Simulation summary

Task: estimate the r2SCAN result for intermetallic Pt3Zn2Al in Cmmm.
Answer: spectral extent of optical hyperbolicity 0.00 eV and absorptive part ε2 of the interband dielectric function averaged from 800 to 2500 nm 13

Task: estimate the r2SCAN result for InTi3N2 (indium titanium nitride) in P63/mmc.
Answer: spectral extent of optical hyperbolicity 0.00 eV and absorptive part ε2 of the interband dielectric function averaged from 800 to 2500 nm 43